DFT results

We ran DFT-PBEsol on BaSrCd₂ (R3m) and found that its V/N is 40 Å^3/atom.

When KNaMoO₂F₄ (P4/nmm) is calculated with PET-OMat-S (machine-learned potential), the V/N is 17 Å^3/atom.